{"formula": "C12H16CdN2Se8", "sg": "C2/m", "xc": "r2SCAN+D3(BJ)", "mass density [g cm⁻³]": 2.653, "mean NN distance [angstrom]": 1.367, "unit-cell parameter a [angstrom]": 17.46, "lattice constant b [angstrom]": 8.095, "unit-cell edge length c [angstrom]": 9.626, "angle between the a and c axes of the conventional cell [°]": 120.9}
{"formula": "ZnMoN2", "sg": "P-3m1", "xc": "LDA", "remark": "doubtful: it includes the strain energy of another functional's geometry", "E_form [eV atom⁻¹]": -0.33}
{"formula": "trigonal AuBiCo₆In₄", "sg": "P3m1, #156", "xc": "PBEsol", "DOS near E_F (about ±0.4 eV) [states/eV per atom]": 1.115, "spin polarization near E_F [%]": -53.46, "maximum local spin moment [μ_B]": 1.776}
{"formula": "hexagonal Ti₂Co₃Ge", "sg": "P6₃/mmc, #194", "xc": "HSE06", "theoretical band gap E_g [eV]": 0.00}
{"formula": "TaPd7", "sg": "I4/mmm", "case": "+3% biaxial strain in the (110) plane", "xc": "LDA", "DOS near E_F (about ±0.2 eV) [states/eV per atom]": 0.488}
{"formula": "Cu4Cd3PbBi4", "sg": "P-43m", "xc": "PBEsol+D3(BJ)", "DOS near E_F (about ±0.4 eV) [states/eV per atom]": 0.351}
{"formula": "orthorhombic SrNiGe₂", "sg": "Cmcm, #63", "xc": "r2SCAN", "DOS near E_F (about ±0.2 eV) [states/eV per atom]": 0.492}
{"formula": "bismuth iridate pyrochlore", "xc": "vdW-DF-C09", "remark": "doubtful: it includes the strain energy of another functional's geometry", "E_form [eV atom⁻¹]": -1.32}
{"formula": "tetragonal RhSn₂", "sg": "I4/mcm, #140", "xc": "HSE12s", "theoretical band gap E_g [eV]": 0.00, "lab value": "band gap = 0 eV (C16, a metal, no gap)"}
{"formula": "rhombohedral TiB₃", "sg": "R-3m, #166", "xc": "PBEsol", "E_form [eV atom⁻¹]": -0.60}
{"formula": "orthorhombic In₂B₃N₄As", "sg": "Imm2, #44", "case": "ε_biax = +4.5% in the (001) plane, all other strains zero", "xc": "LDA", "remark": "doubtful: the k-mesh, or the interpolation on it, may be too coarse", "DOS near E_F (about ±0.2 eV) [states/eV per atom]": 0.242}
{"formula": "orthorhombic Al₅As₄Sb", "sg": "Imm2, #44", "case": "ε_biax = +3.6% in the (001) plane, all other strains zero", "xc": "LDA", "E_strain [meV/atom]": 27.57, "mean in-plane stress σ_∥ (positive = tensile) [GPa]": 4.886}
{"formula": "Cu2SiS2Te", "sg": "Imm2", "case": "on the lattice of Cu2GeS2Te", "xc": "PBEsol", "average electron effective mass [m_0]": 0.28}
{"formula": "hexagonal Y₆NiGe₂", "sg": "P-62m, #189", "case": "biaxial ε_∥ = -1%, (10-10) plane", "xc": "PBEsol", "V/N [Å3/atom]": 23.7}
{"formula": "cubic MgBe₃Se₄", "sg": "P-43m, #215", "case": "ε_biax = +3% in the (001) plane, all other strains zero", "xc": "HSE06", "theoretical band gap E_g [eV]": 3.58}
{"formula": "TiPdNiAl", "sg": "P-6m2", "case": "+2% biaxial strain in the (10-10) plane, other dimensions held", "xc": "PBEsol", "DOS near E_F (about ±0.2 eV) [states/eV per atom]": 0.762, "E_strain [meV/atom]": 12.36, "mean in-plane stress σ_∥ (positive = tensile) [GPa]": 6.816}